First-principles data

Task: estimate the r2SCAN+SOC result for the neutral Ga vacancy (V_Ga) (site 1 of 3) in Sr3Ag2Ga7 in C2/m, No. 12 (36-atom cell, from the pure elements) (remark: doubtful: it includes the strain energy of another functional's geometry).
Answer: formation energy E_f 1.27 eV

Task: estimate the SevenNet-l3i5 (machine-learned potential) result for a neutral Al vacancy in V3Al in Cmmm (36-atom cell, Al-rich).
Answer: formation energy E_f 1.51 eV

Q: What does PET-MAD-S 1.6 (machine-learned potential) give for a neutral interstitial H atom (H_i) in Ba8ZnGa2 in P-1, No. 2 (33-atom cell, from the pure elements)?
A: The formation energy E_f is -0.80 eV.

Task: estimate the r2SCAN+D3(BJ) result for a neutral Ga-on-Sc antisite (Ga_Sc) (8-fold site) in Sc4PdCu2Ga in R-3m, No. 166 (32-atom cell, from the pure elements).
Answer: formation energy E_f 0.83 eV

Task: estimate the r2SCAN+rVV10 result for a neutral interstitial O atom (O_i) in YCuAl2 in C2/m, No. 12 (36-atom cell, from the pure elements).
Answer: formation energy E_f -3.86 eV

Q: What does PET-OMAD-S (machine-learned potential) give for a neutral Cu-on-Ge antisite (Cu_Ge) in Cu2Ge in P4/nmm, No. 129 (24-atom cell, Cu-rich)?
A: The formation energy E_f is 0.69 eV.

Task: estimate the r²SCAN result for the neutral Al vacancy (V_Al) (site 2 of 3) in RuCu4Al10 in I4/mmm, No. 139 (30-atom cell, from the pure elements).
Answer: formation energy E_f 2.19 eV

Task: estimate the GGA-PBEsol result for the neutral Te vacancy (V_Te) (site 2 of 3) in ordered CdSe0.25Te0.75 in Pc, No. 7 (32-atom cell, from the pure elements).
Answer: formation energy E_f 2.42 eV

Q: What does GGA-PBEsol give for the neutral H vacancy (V_H) in LiCa2TcH6 in Fm-3m, No. 225 (40-atom cell, from the pure elements)?
A: The formation energy E_f is 1.83 eV.

Q: What does r2SCAN+rVV10 give for a neutral O vacancy (site 2 of 4) in WRuIr2O8 in Cmm2 (24-atom cell, from the pure elements) (remark: doubtful: it includes the strain energy of another functional's geometry)?
A: The formation energy E_f is 3.79 eV.

Q: What does PET-OMat-S (machine-learned potential) give for the neutral C vacancy (V_C) (site 1 of 2) in Ge2Si3C3 in Amm2, No. 38 (32-atom cell, from the pure elements)?
A: The formation energy E_f is -0.91 eV.

Q: What does r²SCAN give for the neutral Pt vacancy (V_Pt) in Y3Pt4Ge4 in C2/m, No. 12 (33-atom cell, from the pure elements)?
A: The formation energy E_f is 1.82 eV.

Task: estimate the GGA-PBEsol result for a neutral B interstitial in Sn4As3S in Cmmm (32-atom cell, from the pure elements).
Answer: formation energy E_f 1.72 eV

Task: estimate the GGA-PBEsol result for the neutral Y vacancy (V_Y) in Y12Ni6Sn in Im-3, No. 204 (38-atom cell, from the pure elements).
Answer: formation energy E_f 2.59 eV

Task: estimate the r²SCAN result for a neutral Pb-on-Se antisite (Pb_Se) (site 2 of 3) in Na2PbGeSe4 in Cm, No. 8 (32-atom cell, from the pure elements).
Answer: formation energy E_f 2.52 eV

Q: What does PET-OMAD-S (machine-learned potential) give for a neutral Ti-on-P antisite in Ti5P3 in P63/mcm (32-atom cell, P-rich)?
A: The formation energy E_f is 5.87 eV.

Q: What does r2SCAN+SOC give for the neutral Ag vacancy (V_Ag) in Ag4SnBi in F-43m, No. 216 (24-atom cell, from the pure elements) (remark: doubtful: it includes the strain energy of another functional's geometry)?
A: The formation energy E_f is 0.41 eV.

Q: What does r2SCAN+rVV10 give for a neutral Si-on-Co antisite in Co2AlSi in Fm-3m (32-atom cell, from the pure elements)?
A: The formation energy E_f is 3.05 eV.

Task: estimate the r²SCAN result for a neutral Al vacancy (site 1 of 3) in Sc4Al3N7 in Cm (42-atom cell, from the pure elements).
Answer: formation energy E_f 8.17 eV

Q: What does TPSS give for a neutral Pb vacancy (next to 6 S) in Pb4SnS4Se in C2/m (30-atom cell, from the pure elements) (remark: doubtful: it includes the strain energy of another functional's geometry)?
A: The formation energy E_f is 1.84 eV.

Q: What does PET-MAD-S 1.6 (machine-learned potential) give for a neutral Sn interstitial in Pb6CdSnS8 in P2/m (32-atom cell, from the pure elements)?
A: The formation energy E_f is 2.68 eV.

Q: What does PBEsol+D3 give for the neutral Cd vacancy (V_Cd) (next to 2 S and 2 Se) in Cd3Zn3S4Se2 in P1, No. 1 (36-atom cell, from the pure elements) (remark: doubtful: it includes the strain energy of another functional's geometry)?
A: The formation energy E_f is 3.82 eV.

Task: estimate the r2SCAN+SOC result for a neutral Sn vacancy (site 3 of 4) in MgLa2Sn9 in P4/mmm (24-atom cell, from the pure elements) (remark: doubtful).
Answer: formation energy E_f 0.86 eV

Task: estimate the HSE result for a neutral Ca vacancy in Sr2CaMoN4 in Pmn21 (32-atom cell, from the pure elements) (remark: doubtful: it includes the strain energy of another functional's geometry).
Answer: formation energy E_f 6.07 eV